(114)-oriented InPd4Si surface in Pnma by DFT-PBEsol -> γ_surf 1.41 J m⁻²
(110)-oriented FeNb2B2 surface in P4/mbm by DFT (r2SCAN) -> γ_surf 3.35 J m⁻²